{"formula": "Rh(O2)F4", "sg": "P-1", "xc": "r2SCAN+rVV10 shifted to the HSE06 gap", "computed onset above band gap [eV]": 0.05, "onset of direct absorption at 10 per μm [eV]": 0.75, "direct absorption at 589 nm [per μm]": 1.5, "efficiency of an ideal solar cell 0.5 μm thick by direct absorption [%]": 16.9}